Computed values

We ran HSE06 on AuGeSi in Pmm2 and found that its theoretical bandgap is 0.00 eV.

We ran r2SCAN on the Nb-Pd-Au compound Nb2Pd4Au3 in C2/m and found that its niobium 4d occupation number per atom is 4.1, its centroid of the occupied Nb 4d PDOS (EF = 0) is -2.99 eV, its palladium 4d occupation number per atom is 9.2, its centroid of the occupied Pd 4d PDOS (EF = 0) is -3.39 eV, its gold 5d occupation number per atom is 9.6 and its centroid of the occupied Au 5d PDOS (EF = 0) is -5.16 eV.